1. a Si vacancy with added 2 H near the interface of nitrided SiO2 on 4H-SiC(11-20), 2.2 Å into the 4H-SiC from interface 1: DFT-HSE06 (remark: one site in one model; the defect moves or rebonds away from this site; includes a wider rearrangement of the stack; not checked against measurements) total detachment energy of 2 H to free atoms at unchanged charge state +2 6.18 eV, total detachment energy of 2 H to free atoms at unchanged charge state +1 6.47 eV, binding energy (positive if bound) relative to 2 free H atoms (Fermi level at the VBM of 4H-SiC) 6.18 eV, binding energy (positive if bound) relative to 2 free H atoms (Fermi level at mid-gap of 4H-SiC) 7.56 eV